Computed values

We ran ωB97X-D3(BJ) on Sn(N(CH3)2)4 + HI → Sn(N(CH3)2)3I + HN(CH3)2 (gas phase) and found that its Sn-I distance (new bond in the first product) is 2.67 Å, its Sn-I Mayer bond order (new bond in the first product) is 0.97, its Hirshfeld charge on the Sn in the first product is 0.58 e, its H-N distance (new bond in the second product) is 1.01 Å and its H-N Mayer bond order (new bond in the second product) is 0.98.